{"compound": "Sc4Te5S", "space_group": "C2/m", "method": "r²SCAN + spin-orbit coupling", "remark": "The undoped crystal's own electrons and holes change the coefficient by 10 μV/K or more up to 10²¹ per cm³ at 300 K, up to 10²¹ at 600 K and up to 10²¹ at 900 K, and the second set's often at heavier doping and lower temperature too. Those values, of which some even have their sign reversed, hang on the overlap, and on giving electrons and holes the same relaxation time. r2SCAN can close a real gap", "intrinsic Seebeck coefficient at room temperature [uV/K]": 12, "intrinsic Seebeck coefficient at 600 K [uV/K]": 4, "intrinsic Seebeck coefficient at 900 K [uV/K]": -5}
{"compound": "Ca3Ga2As4", "space_group": "Pnnm", "method": "r²SCAN + spin-orbit coupling", "remark": "The undoped crystal's own electrons and holes change the coefficient by 10 μV/K or more up to 10¹⁸ per cm³ at 600 K and up to 10¹⁹ at 900 K, and the second set's often at heavier doping and lower temperature too. Those values, of which some even have their sign reversed, hang on the gap, and on giving electrons and holes the same relaxation time. r2SCAN usually makes a gap too narrow. HSE06 gives these bands a gap of 0.77 eV", "thermopower S (undoped, a direction, 300 K) [uV/K]": -40, "Sb (undoped, 600 K) [uV/K]": -17}
{"compound": "MgCd7O8", "space_group": "P3m1", "method": "HSE06 + spin-orbit coupling", "intrinsic Seebeck coefficient at 900 K [uV/K]": -663}
{"compound": "BaMg3Sn2", "space_group": "C2/m", "method": "HSE06 + spin-orbit coupling", "intrinsic Seebeck coefficient along the second most conductive axis at 900 K [uV/K]": -7}
{"compound": "Rb2SnAs2", "space_group": "Ibam", "method": "r²SCAN + spin-orbit coupling", "remark": "The undoped crystal's own electrons and holes change the coefficient by 10 μV/K or more up to 10¹⁸ per cm³ at 900 K, and the second set's often at heavier doping and lower temperature too. Those values hang on the gap, and on giving electrons and holes the same relaxation time. r2SCAN usually makes a gap too narrow. HSE06 gives these bands a gap of 1.59 eV", "Sb (undoped, 600 K) [uV/K]": -140, "c-axis Seebeck coefficient αc (undoped, T = 600 K) [uV/K]": -465}
{"compound": "Be2Sn2AsP3", "space_group": "C2", "method": "HSE06 + spin-orbit coupling", "thermoelectric power of the undoped crystal along its lowest-resistivity direction at 900 K [uV/K]": 17, "intrinsic Seebeck coefficient along the second most conductive axis at 900 K [uV/K]": -158, "S (undoped, third-best conducting axis, 900 K) [uV/K]": 461}
{"compound": "SrCuSb", "space_group": "P63/mmc", "method": "r²SCAN + spin-orbit coupling", "remark": "The undoped crystal's own electrons and holes change the coefficient by 10 μV/K or more up to 10¹⁹ per cm³ at 300 K, up to 10¹⁹ at 600 K and up to 10²⁰ at 900 K, and the second set's often at heavier doping and lower temperature too. Those values hang on the overlap, and on giving electrons and holes the same relaxation time. r2SCAN can close a real gap. HSE06 gives these bands a gap of 0.23 eV", "intrinsic Seebeck coefficient at room temperature [uV/K]": 0, "intrinsic Seebeck coefficient at 600 K [uV/K]": 8}
{"compound": "Sn5Se7", "space_group": "C2/m", "method": "r²SCAN + spin-orbit coupling", "remark": "The undoped crystal's own electrons and holes change the coefficient by 10 μV/K or more up to 10²⁰ per cm³ at 300 K, up to 10²¹ at 600 K and up to 10²¹ at 900 K, and the second set's often at heavier doping and lower temperature too. Those values, of which some even have their sign reversed, hang on the overlap, and on giving electrons and holes the same relaxation time. r2SCAN can close a real gap. HSE06 gives these bands no gap", "intrinsic Seebeck coefficient at 900 K [uV/K]": 3}
{"compound": "hexagonal GST", "space_group": "P-3m1", "method": "r²SCAN + spin-orbit coupling", "remark": "The undoped crystal's own electrons and holes change the coefficient by 10 μV/K or more up to 10¹⁹ per cm³ at 300 K, up to 10²⁰ at 600 K and up to 10²⁰ at 900 K, and the second set's often at heavier doping and lower temperature too. Those values, of which some even have their sign reversed, hang on the gap, and on giving electrons and holes the same relaxation time. r2SCAN usually makes a gap too narrow", "thermopower S (undoped, a direction, 600 K) [uV/K]": 15, "thermopower S (undoped, a direction, 900 K) [uV/K]": -8, "c-axis Seebeck coefficient αc (undoped, T = 600 K) [uV/K]": 9, "c-axis Seebeck coefficient αc (undoped, T = 900 K) [uV/K]": -16}
{"compound": "Ag3SnP7", "space_group": "P21/m", "method": "r²SCAN + spin-orbit coupling", "remark": "The undoped crystal's own electrons and holes change the coefficient by 10 μV/K or more up to 10¹⁸ per cm³ at 600 K and up to 10¹⁹ at 900 K, and the second set's often at heavier doping and lower temperature too. Those values hang on the gap, and on giving electrons and holes the same relaxation time. r2SCAN usually makes a gap too narrow. HSE06 gives these bands a gap of 1.09 eV", "thermoelectric power of the undoped crystal along its lowest-resistivity direction at room temperature [uV/K]": 182, "intrinsic Seebeck coefficient along the second most conductive axis at room temperature [uV/K]": -921}
{"compound": "Pb2Bi2Se5", "space_group": "P-3m1", "method": "HSE06 + spin-orbit coupling", "thermopower S (undoped, a direction, 600 K) [uV/K]": -57, "thermopower S (undoped, a direction, 900 K) [uV/K]": -17}
{"compound": "La3AsS6", "space_group": "Cmc21", "method": "r²SCAN + spin-orbit coupling", "thermopower S (undoped, a direction, 900 K) [uV/K]": -378, "Sb (undoped, 900 K) [uV/K]": -351, "c-axis Seebeck coefficient αc (undoped, T = 900 K) [uV/K]": 661}
{"compound": "ScInS3", "space_group": "P21/m", "method": "r²SCAN + spin-orbit coupling", "intrinsic Seebeck coefficient at 900 K [uV/K]": -100}
{"compound": "LaAsTe", "space_group": "Pnma", "method": "HSE06 + spin-orbit coupling", "thermopower S (undoped, a direction, 300 K) [uV/K]": 43}
{"compound": "LaScS3", "space_group": "Pnma", "method": "r²SCAN + spin-orbit coupling", "Sb (undoped, 900 K) [uV/K]": 514, "c-axis Seebeck coefficient αc (undoped, T = 900 K) [uV/K]": 316}
{"compound": "W3MoSe8", "space_group": "P-6m2", "method": "r²SCAN + spin-orbit coupling", "remark": "The undoped crystal's own electrons and holes change the coefficient by 10 μV/K or more up to 10¹⁸ per cm³ at 900 K, and the second set's often at heavier doping and lower temperature too. Those values hang on the gap, and on giving electrons and holes the same relaxation time. r2SCAN usually makes a gap too narrow. HSE06 gives these bands a gap of 1.31 eV", "c-axis Seebeck coefficient αc (undoped, T = 600 K) [uV/K]": -343, "c-axis Seebeck coefficient αc (undoped, T = 900 K) [uV/K]": -169}